{"formula": "a-InGaZnO4 (low density, 4.75 g/cc)", "case": "O atom (bonded to 1 In, 1 Ga and 1 Zn at 1.85 to 2.07 Å), pristine, quenched model 7", "xc": "LAK on r2SCAN geometries", "remark": "such values missed their lab check; a learned potential made the glass", "¹⁷O C_Q [MHz]": -4.27}